Calculated properties

| compound | space group | method | formation energy per atom [eV/atom] |
|---|---|---|---|
| ScGeTe4 | Cmc2_1, #36 | r²SCAN+rVV10 | -0.57 |